Simulation summary

Task: estimate the DD-r²SCAN result for Co on Hf's site in HfSiO4 in I41/amd (in its lowest form at each charge) (remark: the supercell may bias an open shell's anisotropy; not checked against measurements).
Answer: lowest principal value of the elastic dipole tensor for q = -2, E_F = E_VBM (positive = expansive) 2.2 eV, median eigenvalue of P_ij for q = -2 and E_F = E_v (positive = lattice expansion) 3.4 eV and largest principal value of the elastic dipole tensor in charge state -2 with the Fermi level at the VBM (positive for lattice expansion) 10.1 eV

Task: estimate the HSE06 result for a C–Ga defect pair (C_N–Ga_Al) in wurtzite AlN in P6₃mc (in its lowest form at each charge) (remark: not checked against measurements).
Answer: lowest principal value of the elastic dipole tensor for q = +1, E_F = E_VBM (positive = expansive) 3.2 eV, median eigenvalue of P_ij for q = +1 and E_F = E_v (positive = lattice expansion) 8.9 eV and largest principal value of the elastic dipole tensor in charge state +1 with the Fermi level at the VBM (positive for lattice expansion) 12.2 eV

Q: What does HSE06 give for a C–Mg defect pair (C_O–Mg_Hf) in HfZrO₄ in Pc (an ordered alloy, in its lowest form at each charge) (remark: not checked against measurements)?
A: The lowest principal value of the elastic dipole tensor for q = -2, E_F = E_VBM (positive = expansive) is -3.5 eV, the median eigenvalue of P_ij for q = -2 and E_F = E_v (positive = lattice expansion) is 15.2 eV and the largest principal value of the elastic dipole tensor in charge state -2 with the Fermi level at the VBM (positive for lattice expansion) is 20.1 eV.

Q: What does r2SCAN give for a Ni atom occupying a Zn lattice site (Ni_Zn) in ZnTe in F4̄3m (in its lowest form at each charge) (remark: not checked against measurements)?
A: The lowest principal value of the elastic dipole tensor for q = -1, E_F = E_VBM (positive = expansive) is -4.7 eV, the median eigenvalue of P_ij for q = -1 and E_F = E_v (positive = lattice expansion) is -2.3 eV and the largest principal value of the elastic dipole tensor in charge state -1 with the Fermi level at the VBM (positive for lattice expansion) is -2.3 eV.

Q: What does r2SCAN give for Hf on Al's site next to Zr on Al's site in α-Al2O3 in R-3c (in its lowest form at each charge) (remark: the supercell may bias an open shell's anisotropy; not checked against measurements)?
A: The lowest principal value of the elastic dipole tensor for q = -1, E_F = E_VBM (positive = expansive) is 30.4 eV, the median eigenvalue of P_ij for q = -1 and E_F = E_v (positive = lattice expansion) is 41.4 eV and the largest principal value of the elastic dipole tensor in charge state -1 with the Fermi level at the VBM (positive for lattice expansion) is 53.1 eV.

Task: estimate the DD-r²SCAN result for B on Si's site next to Ga on Si's site in 4H-SiC in P63mc (in its lowest form at each charge) (remark: not checked against measurements).
Answer: P_min (q = 0), lowest principal value of the elastic dipole tensor P_ij (P > 0 for expansion) -8.1 eV, intermediate eigenvalue of the elastic dipole tensor in charge state 0 (positive for lattice expansion) 1.1 eV and P_1 in the 0 charge state (elastic dipole principal values ordered P_1 ≥ P_2 ≥ P_3, positive for dilatation of the crystal) 2.3 eV

Task: estimate the HSE06 result for a C–Ca defect pair (C_O–Ca_Hf) in monoclinic HfO₂ in P2₁/c (in its lowest form at each charge) (remark: the supercell may bias an open shell's anisotropy; not checked against measurements).
Answer: P_min (q = 0), lowest principal value of the elastic dipole tensor P_ij (P > 0 for expansion) 7.3 eV, intermediate eigenvalue of the elastic dipole tensor in charge state 0 (positive for lattice expansion) 10.7 eV and P_1 in the 0 charge state (elastic dipole principal values ordered P_1 ≥ P_2 ≥ P_3, positive for dilatation of the crystal) 20.7 eV

Q: What does HSE06 give for As on N's site next to Mg on Ga's site in wurtzite GaN in P63mc (in its lowest form at each charge) (remark: not checked against measurements)?
A: The P_min (q = 0), lowest principal value of the elastic dipole tensor P_ij (P > 0 for expansion) is 14.5 eV, the intermediate eigenvalue of the elastic dipole tensor in charge state 0 (positive for lattice expansion) is 27.3 eV and the P_1 in the 0 charge state (elastic dipole principal values ordered P_1 ≥ P_2 ≥ P_3, positive for dilatation of the crystal) is 27.3 eV.

Q: What does DD-r²SCAN give for a N–S defect pair (N_O–S_O) in low quartz (SiO₂) (in its lowest form at each charge) (remark: not checked against measurements)?
A: The lowest principal value of the elastic dipole tensor for q = -1, E_F = E_VBM (positive = expansive) is 2.2 eV, the median eigenvalue of P_ij for q = -1 and E_F = E_v (positive = lattice expansion) is 4.4 eV and the largest principal value of the elastic dipole tensor in charge state -1 with the Fermi level at the VBM (positive for lattice expansion) is 10.3 eV.

Task: estimate the r2SCAN result for Pd on Si's site next to interstitial H in diamond cubic Si in Fd-3m (in its lowest form at each charge).
Answer: lowest principal value of the elastic dipole tensor for q = +1, E_F = E_VBM (positive = expansive) -4.7 eV, median eigenvalue of P_ij for q = +1 and E_F = E_v (positive = lattice expansion) -4.6 eV and largest principal value of the elastic dipole tensor in charge state +1 with the Fermi level at the VBM (positive for lattice expansion) 11.6 eV

Q: What does r2SCAN give for a Cu–Si defect pair (Cu_Ga–Si_As) in zincblende GaAs in F4̄3m (in its lowest form at each charge) (remark: the pair may not be bound)?
A: The lowest principal value of the elastic dipole tensor for q = -3, E_F = E_VBM (positive = expansive) is -1.2 eV, the median eigenvalue of P_ij for q = -3 and E_F = E_v (positive = lattice expansion) is -1.2 eV and the largest principal value of the elastic dipole tensor in charge state -3 with the Fermi level at the VBM (positive for lattice expansion) is -0.9 eV.

Task: estimate the PBEsol result for an As interstitial (Asᵢ) in ZrSiO₄ in I4₁/amd (in the lowest form on its migration path) (remark: a rival form or path lies close; not checked against measurements).
Answer: lowest principal value of the elastic dipole tensor for q = +3, E_F = E_VBM (positive = expansive) 13.2 eV, median eigenvalue of P_ij for q = +3 and E_F = E_v (positive = lattice expansion) 22.8 eV and largest principal value of the elastic dipole tensor in charge state +3 with the Fermi level at the VBM (positive for lattice expansion) 28.5 eV